crystal  system  functional  remark  Mn solute magnetic moment [Bohr magnetons]
Mn at the Σ3(111)[1-10] symmetric tilt CTB of fcc Rh  substituting for Rh, 5.33 solute atoms per nm²  DFT-PBEsol  -  2.84
Mn substituting for Al at the Σ3 (112)[1-10] symmetric tilt grain boundary in CsCl-type RuAl  1.15 solute atoms per nm²  DFT (LDA)  the functionals differ on the solute's moment  1.42
Mn impurity at the bcc Mo Σ9 (114)[1-10] symmetric tilt GB  substituting for Mo, 2.37 solute atoms per nm²  DFT (LDA)  the functionals differ on the solute's moment  0.00
substitutional Mn on Cu sites at the θ-CuAl₂ (101)[010] symmetric tilt boundary  4.34 solute atoms per nm²  DFT (r2SCAN)  a lower structure of the clean boundary exists; the solute's site lies off the boundary plane; the functionals differ on the solute's moment  2.55
Mn at the interface of a Σ13 (320)[001] symmetric tilt bicrystal of fcc Cu  substituting for Cu, 1.45 solute atoms per nm²  DFT-PBEsol  -  3.83
Mn at the (10-11)[1-210] symmetric tilt grain boundary in hcp Ru  substituting for Ru, 2.53 solute atoms per nm²  DFT-PBEsol  the functionals differ on the solute's moment  1.42
Σ5 (310)[001] symmetric tilt grain boundary of Cu3Au-type Al₃Sc with substitutional Mn on Sc sites  1.89 solute atoms per nm²  DFT (LDA)  -  2.50